| compound | space group | method | plasma frequency [eV] | Fermi velocity vF (rms) [×10⁵ m/s] | bulk resistivity × electron mean free path [×10⁻¹⁶ Ω m²] | plasma frequency along the direction where it is lowest [eV] | maximum plasma frequency [eV] | product of bulk resistivity and mean free path (ρ0λ) along the optimal axis [×10⁻¹⁶ Ω m²] |
|---|---|---|---|---|---|---|---|---|
| Ca2MgPt3Ga4 | P-4m2 | r²SCAN | 5.00 | 6.23 | 12.6 | 3.35 | 5.65 | 9.78 |